compound	symmetry	system	theory	zero-phonon line (ZPL) for hole capture at q = 0 [eV]	d$_{FC}$ (hole capture, initial charge state 0) [eV]	average phonon energy ⟨ħω⟩ for hole trapping at a defect of charge 0 [meV]	lower bound on the HR factor for hole capture at charge 0	classical barrier ΔE$_{b}$ for non-radiative hole capture in the 0 charge state [eV]	photoluminescence peak energy for radiative recombination of a valence-band hole with the defect in charge state 0 [eV]
wurtzite aluminium nitride	P6$_{3}$mc	point defect $\mathrm{C_{Al}}$	DD-RSH-CAM	4.53	1.40	80	17.6	1.74	3.12